Relaxed structures from a DFT study of Ga on Al's site next to La on Al's site in Al2O3 (R-3c)

They can include metastable forms and reference structures, such as a clean host or a free molecule. Learned potentials proposed many of the starting structures, and made any amorphous part.

A periodic cell (Al74GaLaO114), relaxed in r2SCAN:
190
Lattice="4.7594 10.9914 -4.332 7.1392 -9.6175 -4.332 -11.8986 -1.3739 -4.332" pbc="T T T"
O -0.721 -1.466 -11.927
O 1.652 0.097 -11.91
O -0.941 1.369 -11.913
Al -0.007 0.008 -11.068
Al 0.005 -2.726 -10.582
Al -2.386 1.389 -10.591
Al 2.407 1.356 -10.573
La -2.384 -6.865 -10.03
O -3.819 -4.136 -9.759
O -1.664 -2.708 -9.777
O -4.037 -1.253 -9.752
O -4.027 1.261 -9.755
O 0.744 1.284 -9.775
O 3.105 2.864 -9.772
O 0.925 4.122 -9.77
O -1.404 -4.983 -9.732
O 0.987 -4.072 -9.733
O 3.134 -2.845 -9.737
O 5.49 -1.265 -9.745
O 0.736 -1.242 -9.747
O -1.448 0.042 -9.747
O 3.305 -0.011 -9.732
O 5.487 1.255 -9.741
O -1.658 2.864 -9.741
O -3.842 4.119 -9.743
O -1.664 5.387 -9.728
Al -4.871 -5.425 -8.873
Al 0.114 -5.436 -8.874
Al 2.383 -1.369 -8.899
Al 7.138 -1.367 -8.914
Al -2.382 -1.306 -8.913
Al -4.754 2.743 -8.913
Al -0.003 2.749 -8.91
Al 4.756 2.745 -8.91
Al -2.379 6.863 -8.895
Al -4.87 -8.243 -8.421
Al 2.411 -4.088 -8.419
Al -2.325 -4.025 -8.428
Al -4.755 -0.012 -8.433
Al 0.011 0.01 -8.419
Al 4.756 0.003 -8.411
Al 9.526 0.008 -8.433
Al -2.378 4.123 -8.411
Al 2.379 4.121 -8.416
Al -4.753 8.198 -8.415
O -3.105 -8.311 -7.691
O -0.77 -6.777 -7.692
O -3.267 -5.522 -7.69
O 1.468 -5.486 -7.577
O -5.504 -4.23 -7.575
O 4.021 -4.224 -7.571
O -3.101 -2.62 -7.579
O 1.657 -2.623 -7.574
O 6.406 -2.63 -7.579
O -5.657 -1.401 -7.597
O -0.913 -1.355 -7.572
O 3.841 -1.373 -7.577
O 8.586 -1.338 -7.596
O -3.106 -0.103 -7.588
O 1.656 -0.105 -7.59
O 6.404 -0.107 -7.581
O -5.447 1.479 -7.595
O -0.729 1.494 -7.598
O 4.024 1.493 -7.591
O 8.78 1.484 -7.587
O 6.209 2.75 -7.591
O -3.295 2.752 -7.58
O 1.455 2.751 -7.599
O -5.482 4.011 -7.577
O -0.724 4.015 -7.588
O 4.031 4.015 -7.602
O 8.769 4.009 -7.572
O -7.846 5.639 -7.609
O -3.107 5.602 -7.57
O 1.652 5.605 -7.595
O -5.674 6.868 -7.57
O -0.919 6.862 -7.586
O -3.103 8.118 -7.574
O -0.912 -9.66 -7.526
O -5.532 -6.747 -7.521
O -0.698 -4.203 -7.524
Al 9.539 -2.668 -6.795
Al -7.067 1.332 -6.782
Al -7.173 -6.869 -6.717
Al -2.38 -6.869 -6.728
Al 2.373 -6.879 -6.736
Al -4.745 -2.752 -6.736
Al 0.015 -2.72 -6.718
Al 4.753 -2.74 -6.735
Al -2.37 1.379 -6.746
Al 2.377 1.382 -6.729
Al 7.13 1.379 -6.744
Al -4.751 5.498 -6.733
Al 0.006 5.496 -6.739
Al 4.752 5.492 -6.74
Al -2.365 9.589 -6.718
Al 2.368 -9.629 -6.259
Al 4.73 -5.497 -6.251
Al -2.366 -1.377 -6.261
Al 2.379 -1.366 -6.258
Al 7.14 -1.37 -6.264
Al -4.748 2.75 -6.262
Al 0.005 2.76 -6.258
Al 4.753 2.756 -6.259
Al -2.371 6.864 -6.252
Al 2.379 6.86 -6.254
Al 7.127 6.857 -6.252
Al -4.791 -5.512 -6.24
Al 0.001 -5.462 -6.241
Al -7.113 -1.391 -6.247
O 0.884 1.343 -5.471
O 3.098 2.666 -5.45
O 3.065 -8.144 -5.412
O 5.552 -6.956 -5.447
O 0.894 -6.867 -5.442
O -1.654 -5.611 -5.438
O 3.084 -5.61 -5.414
O 7.393 -5.594 -5.393
O -8.793 -4.044 -5.403
O -4.02 -4.036 -5.441
O 0.735 -4.002 -5.397
O 5.41 -3.979 -5.4
O -6.203 -2.767 -5.413
O -1.453 -2.745 -5.409
O 3.274 -2.733 -5.403
O -8.78 -1.568 -5.405
O -3.999 -1.517 -5.411
O 0.729 -1.483 -5.411
O 5.493 -1.487 -5.415
O -6.269 0.048 -5.436
O -1.66 0.11 -5.424
O 3.133 0.097 -5.446
O -8.374 0.962 -5.405
O -3.825 1.377 -5.418
O 5.682 1.38 -5.423
O -6.428 2.628 -5.429
O -1.649 2.639 -5.421
O -4.028 4.234 -5.413
O 0.727 4.25 -5.426
O 5.513 4.236 -5.444
O -1.461 5.499 -5.418
O 3.31 5.495 -5.423
O 0.714 6.78 -5.445
O 5.489 6.756 -5.417
O 3.103 8.351 -5.419
O 0.921 9.621 -5.423
Al 4.7 -8.28 -4.579
Al -2.378 -4.122 -4.577
Al 2.372 -4.12 -4.564
Al -4.696 -0.031 -4.577
Al -0.016 -0.006 -4.586
Al 4.771 -0.004 -4.585
Al -2.38 4.123 -4.578
Al 4.755 8.239 -4.576
Al -9.524 -0.129 -4.543
Al 2.377 4.139 -4.509
Al 2.365 -6.866 -4.089
Al -4.758 -2.761 -4.088
Al -0.003 -2.75 -4.078
Al 4.712 -2.736 -4.087
Al -7.083 1.275 -4.093
Al -2.392 1.379 -4.103
Al 0.001 5.509 -4.101
Al 4.769 5.485 -4.102
Ga 2.371 1.377 -4.038
O 1.641 -5.387 -3.254
O -0.925 -4.129 -3.255
O -3.109 -2.869 -3.258
O -3.297 -0.005 -3.254
O -0.753 1.237 -3.265
O 4.112 1.224 -3.261
O -3.134 2.859 -3.264
O 1.523 2.877 -3.309
O -0.971 4.13 -3.274
O 3.917 4.064 -3.322
O 1.657 5.495 -3.325
O 3.82 -4.122 -3.24
O 1.642 -2.867 -3.236
O -5.477 -1.28 -3.238
O -0.743 -1.274 -3.249
O 4.025 -1.269 -3.242
O 1.424 -0.057 -3.228
O -5.476 1.25 -3.246
Al -2.386 -1.387 -2.412
Al 2.381 -1.402 -2.391
Al -0.103 2.732 -2.448
Al -0.011 -0.013 -1.924
O 0.917 -1.382 -1.072
O -1.659 -0.123 -1.085
O 0.731 1.506 -1.1

A periodic cell (Al74GaLaO114, charge -2), relaxed in r2SCAN:
190
Lattice="4.7594 10.9914 -4.332 7.1392 -9.6175 -4.332 -11.8986 -1.3739 -4.332" pbc="T T T"
O -0.731 -1.473 -11.91
O 1.644 0.122 -11.931
O -0.917 1.382 -11.928
Al 0.001 0.009 -11.064
Al 0.02 -2.733 -10.584
Al -2.362 1.383 -10.577
Al 2.367 1.376 -10.601
O 3.108 -2.865 -9.764
O -4.017 -1.253 -9.757
O 0.736 -1.268 -9.767
O 5.483 -1.246 -9.762
O -1.46 -0.018 -9.776
O 3.309 0 -9.786
O -4.012 1.268 -9.751
O 0.721 1.257 -9.764
O 5.489 1.264 -9.763
O 3.131 2.855 -9.789
O -1.664 5.398 -9.761
O -1.647 -5.357 -9.723
O -3.835 -4.086 -9.707
O 0.901 -4.115 -9.737
O -1.633 -2.839 -9.737
O -1.644 2.87 -9.746
O -3.833 4.117 -9.746
O 0.926 4.104 -9.746
Al -4.771 -5.471 -8.885
Al -0.009 -5.5 -8.902
Al -2.374 -1.362 -8.902
Al 2.394 -1.38 -8.931
Al 7.129 -1.298 -8.902
Al -4.749 2.741 -8.905
Al 4.759 2.74 -8.914
Al -2.384 6.871 -8.91
Al 0.007 2.735 -8.794
Al -4.758 -8.226 -8.409
Al -2.379 -4.129 -8.408
Al 2.336 -4.118 -8.422
Al -4.774 -0.015 -8.419
Al 0.021 -0.001 -8.413
Al 4.751 -0.008 -8.433
Al 9.529 0.026 -8.422
Al -2.359 4.126 -8.419
Al 2.385 4.089 -8.42
Al -4.773 8.247 -8.419
O 3.866 -1.431 -7.652
O 1.716 -0.179 -7.685
O -0.815 1.437 -7.662
O 1.537 2.674 -7.657
O -0.935 -9.618 -7.608
O -3.109 -8.355 -7.6
O -5.496 -6.761 -7.567
O -0.739 -6.767 -7.593
O -3.304 -5.496 -7.567
O 1.441 -5.507 -7.582
O -5.494 -4.255 -7.578
O -0.732 -4.249 -7.577
O 3.994 -4.224 -7.577
O 1.64 -2.667 -7.585
O -3.084 -2.649 -7.571
O 6.415 -2.603 -7.572
O -5.586 -1.452 -7.601
O -0.912 -1.383 -7.576
O 8.599 -1.302 -7.556
O -7.526 -0.142 -7.569
O -3.122 -0.133 -7.591
O 6.405 -0.092 -7.589
O -5.466 1.507 -7.587
O 4.068 1.487 -7.618
O 8.798 1.505 -7.59
O -3.32 2.756 -7.599
O 6.231 2.751 -7.587
O -5.484 4.022 -7.575
O 4.062 4.033 -7.627
O 8.8 4.016 -7.584
O -0.724 4.089 -7.625
O -7.839 5.638 -7.565
O -3.111 5.609 -7.582
O 1.666 5.627 -7.612
O -5.667 6.872 -7.561
O -0.937 6.89 -7.596
O -3.116 8.136 -7.595
Al -2.42 1.358 -6.784
Al 0.009 5.546 -6.777
Al -2.391 9.624 -6.751
Al -7.135 -6.874 -6.727
Al -2.387 -6.879 -6.734
Al 2.351 -6.87 -6.721
Al -4.733 -2.785 -6.744
Al -0.005 -2.782 -6.736
Al 4.762 -2.739 -6.741
Al 9.549 -2.641 -6.709
Al 2.46 1.284 -6.702
Al -7.12 1.389 -6.742
Al 7.148 1.388 -6.737
Al -4.757 5.5 -6.736
Al 4.766 5.492 -6.739
Al 2.366 -9.595 -6.258
Al -0.014 -5.523 -6.256
Al 4.727 -5.495 -6.257
Al -7.098 -1.381 -6.274
Al -2.38 -1.385 -6.253
Al 2.375 -1.386 -6.27
Al -4.758 2.74 -6.252
Al -9.572 2.846 -6.271
Al 4.753 2.757 -6.272
Al 7.146 6.838 -6.256
Al -2.375 6.876 -6.262
Al -4.763 -5.526 -6.24
Al 7.145 -1.361 -6.247
Al 2.369 6.885 -6.244
O 3.293 0.004 -5.576
O 1.009 0.777 -5.646
La 0.103 2.677 -5.611
O 3.084 2.752 -5.552
O -8.622 1.399 -5.464
O 3.107 -8.128 -5.404
O 0.924 -6.884 -5.424
O 5.674 -6.858 -5.428
O -1.656 -5.62 -5.427
O 3.098 -5.609 -5.4
O 7.841 -5.574 -5.361
O 0.72 -4.087 -5.4
O -8.789 -4.03 -5.415
O -4.039 -4.029 -5.419
O 5.489 -4.022 -5.43
O -6.214 -2.756 -5.417
O -1.478 -2.787 -5.43
O 3.302 -2.772 -5.42
O 0.721 -1.658 -5.416
O -8.794 -1.496 -5.445
O -4.027 -1.508 -5.402
O 5.514 -1.512 -5.411
O -6.424 0.102 -5.365
O -1.673 0.115 -5.417
O -3.944 1.298 -5.431
O 5.716 1.385 -5.438
O -6.418 2.639 -5.419
O -2.064 2.649 -5.396
O 5.502 4.235 -5.417
O -4.092 4.259 -5.404
O 0.958 4.665 -5.41
O -1.45 5.502 -5.422
O 3.374 5.564 -5.407
O 5.517 6.767 -5.398
O 0.704 6.934 -5.446
O 3.1 8.369 -5.4
O 0.922 9.669 -5.412
Al 4.762 -8.235 -4.571
Al -2.388 -4.143 -4.575
Al 2.374 -4.138 -4.568
Al 0.003 -0.192 -4.566
Al -9.52 0.006 -4.62
Al -4.795 -0.035 -4.567
Al 4.779 0.001 -4.6
Al 2.494 4.193 -4.562
Al 4.753 8.237 -4.553
Al -2.467 4.192 -4.548
Al 2.384 -6.878 -4.082
Al -0.006 -2.81 -4.081
Al -4.762 -2.75 -4.1
Al 4.753 -2.75 -4.097
Al -7.147 1.369 -4.098
Al -2.473 1.371 -4.097
Al 4.795 5.528 -4.09
Al 0.077 5.607 -4.074
Ga 2.376 1.325 -3.679
O -0.719 1.312 -3.353
O 3.847 -4.136 -3.253
O -3.126 -2.865 -3.258
O -0.857 -1.337 -3.283
O 1.425 3.315 -3.283
O -0.965 4.143 -3.318
O 3.855 4.154 -3.254
O 1.661 -5.417 -3.233
O -0.926 -4.135 -3.24
O 1.652 -2.948 -3.233
O -5.495 -1.271 -3.248
O 4.032 -1.281 -3.248
O 1.257 -0.386 -3.207
O -3.334 0.003 -3.24
O -5.509 1.265 -3.23
O -3.157 2.863 -3.197
O 1.699 5.603 -3.207
Al 2.389 -1.458 -2.394
Al -2.429 -1.385 -2.409
Al -0.027 2.789 -2.378
Al 0.002 -0.063 -1.921
O -1.647 -0.093 -1.104
O 0.715 1.489 -1.125
O 0.909 -1.408 -1.012
